Compound & Space group & Case & Theory & Remark & Only stable charge [e] \\
\hline
diamond-cubic Ge & Fd-3m & As on Ge's site & hybrid DFT (HSE06) & shallow levels aren't counted & 1 \\
GaAs & - & $\mathrm{As_{Ga}}$–$\mathrm{Se_{As}}$ pair & hybrid DFT (HSE06) & shallow levels aren't counted & 1 \\